Simulation summary

| crystal | symmetry | system | method | remark | result |
|---|---|---|---|---|---|
| gaseous GaMe2(dmp) | - | name: (3-dimethylaminopropyl)dimethylgallium | ωB97X-D3(BJ) | - | Hirshfeld charge on the Ga atom 0.39 e; Hirshfeld charge on each methyl ligand -0.22 e; Hirshfeld charge on the 3-dimethylaminopropyl ligand 0.05 e |
| amorphous SiO$_2$ after drying, with 1.4 free OH/nm² and exposed, strained Si centers | - | Al atom (in C2H6Al; bonded to 2 C, and to 2 O of the surface) of reacted AlMe3 (split into C2H6Al (on O) and CH3 (on Si)), coverage 0.69 per nm² | PBEsol ΔSCF on r²SCAN+rVV10 geometries | its lab check passed, but had no case like this; one small patch, and a learned potential made the glass; the surface is metastable, as it has a lower form; its calibration, in a metal, may not carry over; other products may be lower | core-level Al 2p3/2 binding energy (from the vacuum level of the adsorbate-free surface, calibrated to one measured line) 78.93 eV |
| cleavage of the Si–N bond in the silicon nitride model cluster Si(NH$_2$)$_3$-N(SiH$_3$)$_2$ by aqueous HF$_2$⁻ in the presence of NH$_4$⁺ | - | 3 further explicit waters, etchant at 1 mol/L, its parts already together, associative path | ωB97M-V/SMD//B3LYP-D4 | this method missed its lab check | Gibbs energy of the reactant complex relative to the separated reactants (25 °C) 15.6 kJ/mol; Gibbs energy of the first transition state relative to the separated reactants (Si-F forms, 25 °C) 31.2 kJ/mol; Gibbs energy of the first intermediate relative to the separated reactants (adduct, 25 °C) -25.9 kJ/mol; Gibbs energy of the second transition state relative to the separated reactants (2 H transfers, 25 °C) 10.7 kJ/mol; Gibbs energy of the second intermediate relative to the separated reactants (adduct, 25 °C) -19.2 kJ/mol; Gibbs energy of the third transition state relative to the separated reactants (Si-F forms, 25 °C) -8.7 kJ/mol |
| Ge_Ir in IrAl(110) (Al/Ir-terminated, site depth 4.4 Å) | - | - | r²SCAN+rVV10 on rescaled rev-vdW-DF2 geometries | the same calculation in rev-vdW-DF2 missed its lab check on pure metals | substitution energy (Ge taken from solid Ge, Ir returned to solid Ir) 3.65 eV |
| clean TiN(100) | - | reaction Mo(MeCp)(CO)2(NO) → O* + C8H7MoNO2* (Mo(MeCp)(CO)2(NO) = dicarbonyl(methylcyclopentadienyl)(nitrosyl)molybdenum), 1.16 nm² cell | r²SCAN+rVV10 | - | N-O distance at the transition state (a bond that the reaction breaks) 1.73 Å; lower bound on the transition state's imaginary frequency 445 cm-1; zero-point correction to the transition-state energy (relative to the separated reactants) -0.06 eV |
| gas-phase reaction Bi(tBu)Cl2 → BiCl2 + tBu | - | - | PBE0-D3(BJ) | - | Bi-C distance to the leaving ligand in the reactant 2.282 Å; total Wiberg-Mayer bond order to the leaving ligand 0.85; relaxed force constant of the bond that breaks 152 N/m; Bader charge on the leaving ligand in the reactant -0.19 e; electronic dissociation energy to unrelaxed fragments 222 kJ/mol |
| short-circuited Pt(001)/PbTiO$_3$(001)/Pt(001) capacitor with a tetragonal P4mm film | - | 21 cation planes thick, ending in PbO, fcc Pt strained to fit the film, abrupt single-domain model | PBEsol on r²SCAN+rVV10 geometries | the same calculation in HSE06 missed its lab check | electron barrier (interface that the polarization points away from) 1.05 eV; electron barrier (interface that the polarization points toward) 0.74 eV; hole barrier (interface that the polarization points away from) 0.64 eV; hole barrier (interface that the polarization points toward) 0.95 eV |
| SiClOH adsorbate on a Mo/Si-terminated (110) slab of tetragonal MoSi$_2$ | - | - | rev-vdW-DF2 | - | shortest bond from adsorbate Si to surface Mo 2.37 Å; O-H bond length within the adsorbate 0.97 Å; O-Si bond length within the adsorbate 1.65 Å; Si-Cl bond length within the adsorbate 2.11 Å |
| the aqueous cleavage of the Ge-O bond of Ge(OH)3-OGe(OH)3 (a cluster model of GeO2) by HF with H3O⁺ | - | 3 further explicit waters, etchant at 1 mol/L, its parts already together, associative path | ωB97M-V/C-PCM//B3LYP-D4 | this method missed its lab check | Gibbs energy of the reactant complex relative to the separated reactants (25 °C) 40.2 kJ/mol; Gibbs energy of the first transition state relative to the separated reactants (Ge-F forms, 25 °C) 52.1 kJ/mol; Gibbs energy of the first intermediate relative to the separated reactants (adduct, 25 °C) 35.8 kJ/mol; Gibbs energy of the second intermediate relative to the separated reactants (adduct, 25 °C) 14.1 kJ/mol; Gibbs energy of the third transition state relative to the separated reactants (Ge-O breaks, 25 °C) 25.9 kJ/mol; Gibbs energy of the product complex relative to the separated reactants (25 °C) 33.7 kJ/mol |
| a-InGaZnO$_4$ (cooling rate 270 K/ps) | - | O atom (bonded to 2 In, 1 Ga and 1 Zn at 1.90 to 2.28 Å), defect-free, quenched sample 7 | HSE06 on r²SCAN geometries | such values missed their lab check; a learned potential made the glass; the sign means little, as η is near 1 | quadrupole coupling C_Q of ¹⁷O 2.10 MHz |
| rock-salt MgO | - | (001) film at -1% biaxial strain, space group I4/mmm | LDA | not checked against measurements | strain energy relative to the stress-free cell 4.3 meV per formula unit; mean in-plane stress (positive if tensile) -4.0 GPa |
| slab model of the orthorhombic Pca21 HfO$_2$ (010) surface (free-standing, 4 cation layers) | - | polar axis c, bare | PBEsol on r²SCAN+rVV10 geometries | not checked against measurements | energy of the crystal that it was cut from relative to the bulk monoclinic (P21/c) phase 60.0 meV per cation |
| B in place of one Cu atom in the top plane of the Cu(110) surface | - | - | rev-vdW-DF2 | this method missed its lab check on pure metals | substitution energy (B taken from gaseous BH3 minus 3/2 H2, Cu returned to solid Cu) -0.01 eV |
| CH$_3$ on the Co/Si-terminated (100) surface of CoSi | - | - | r²SCAN+rVV10//rev-vdW-DF2 | the same calculation in rev-vdW-DF2 missed its lab check; the slab's lower magnetic state isn't used | adsorption energy (negative if bound) -2.27 eV; formation energy (against CH4(g) and H2(g)) 0.07 eV |
| gaseous TaMeCl3 | - | name: trichloro(methyl)tantalum | r²SCAN-D4//ωB97X-D3(BJ) | not checked against measurements | vertical ionization energy 7.15 eV; adiabatic ionization energy 6.67 eV; vertical electron affinity 1.08 eV |
| C dangling bond (backed by three Si, a C adatom over a second-layer C) near the interface of nitrided SiO2 on the polar faces of 4H-SiC | - | 0.5 Å into the amorphous SiO2 from interface 1, the Si face, (0001), of 4H-SiC against nitrided SiO2, total charge +1, reaction: C-H + H on an anion → bare C + H2 | HSE06 | one path at one site in one model; the bonds that change differ from those named; an end point may not be fully relaxed; the path dips below its start; the reactants have a lower arrangement; this method missed its lab check | reaction energy (final less initial state) 0.27 eV |
| CO/RuAl(110), clean surface | - | coverage 1.00 per nm², intact | rev-vdW-DF2 | the same calculation in r2SCAN+rVV10 missed its lab check | adsorption energy (negative if bound) -2.26 eV |
| SrAuCd | Pnma | r2SCAN structure, axes b < a < c | LAK | - | ballistic conductance per area (across the (001) plane) 0.351 ×10¹⁵ S/m²; ballistic conductance per area (across the (100) plane) 0.343 ×10¹⁵ S/m²; ballistic conductance per area (across the (010) plane) 0.433 ×10¹⁵ S/m²; ballistic conductance per area (across the (110) plane) 0.446 ×10¹⁵ S/m²; ballistic conductance per area (across the (101) plane) 0.348 ×10¹⁵ S/m²; ballistic conductance per area (across the (011) plane) 0.433 ×10¹⁵ S/m² |
| P42/nmc-phase ZrO$_2$ with 6.25% Gd and 6.25% Sc cation substitution, compensated by vacancies on 3.12% of the O sites | - | stress-free, one quasi-random Zr28Gd2Sc2O62 cell | LDA | not checked against measurements | mean optical permittivity 5.46 |
| Mo-doped SnO$_2$ (P42/mnm, 4.17% of Sn sites substituted, 1.1×10²¹ cm⁻³) | - | periodic array of neutral dopants, at the undoped r2SCAN lattice, no spin-orbit coupling | HSE06 on r²SCAN geometries | not checked against measurements | magnetic moment per dopant 2 μB; magnetic moment on Mo 1.70 μB; magnetic moment on Mo's neighbors 0.01 μB |
| titanium monosilicide (TiSi) | Pnma | free-standing 0.75 nm thick (001) film, 12 atomic layers, both faces Si/Ti-terminated and cut 1.13 Å above the next Si/Ti layer | PBEsol on rescaled r²SCAN geometries | this method missed its lab check on elements' work functions | work function 3.95 eV |
| the first transition state in the aqueous cleavage of the Si-O bond of Si(OSiH3)2Cl-OSiH3 (a cluster model of SiO2) by acid hydrolysis with H3O⁺ | - | 3 further explicit waters, etchant at 1 mol/L, associative path; at this point: Si-O forms | B3LYP-D4/C-PCM | - | Si-O distance (bond to the leaving group) 1.633 Å; magnitude of the imaginary frequency 125 cm-1; Si-O distance (forming bond) 2.286 Å; angle between the forming bond and the bond to the leaving group 81 degrees |
| one V atom on a free-standing pristine ZrS$_2$ monolayer with the octahedral 1T structure | - | where it lands, in a periodic sheet of 48 atoms | HSE06+rVV10 on r²SCAN+rVV10 geometries | the spin state depends on the k-mesh | highest filled level relative to the vacuum (on the atom's side) -5.14 eV; lowest empty level relative to the vacuum (on the atom's side) -4.72 eV |
| CoSi2 | Fm-3m | Al on Co's site | PBEsol | not checked against measurements | formation energy relative to that of Al's most stable site (extreme Co-rich limit, where a native defect costs no energy) 1.64 eV; formation energy relative to that of Al's most stable site (extreme Si-rich limit, where a native defect costs no energy) 0.36 eV; formation energy relative to that of Al's most stable site (chemical potentials midway between their two extremes) 1.00 eV |